DFT results

1. vanadium dibromide (P-3m1, #164): PBEsol+DMFT largest lasting moment of a d shell in the paramagnet 2.991 μB, largest instantaneous moment of a d shell 3.075 μB
2. hafnium niobium carbide HfNbC2 (R-3m, #166), +1% biaxial strain in the (11-20) plane: PBEsol+DMFT largest lasting moment of a d shell in the paramagnet 0.060 μB, largest instantaneous moment of a d shell 1.647 μB, mass enhancement of the quasiparticles 1.039